First-principles data

compound & symmetry & functional & remark & result \\
\hline
BaSrTi2Se6 & P4/mmm & DFT (r2SCAN) & - & mean density of states in a window of roughly ±0.2 eV centred on EF 0.307 states/eV per atom \\
ScFe4AlN2 & P-6m2 & MACE-MPA-0 (machine-learned potential) & not the ground state; without LO-TO splitting & maximum zone-center phonon frequency (no LO-TO splitting) 444 cm^-1 \\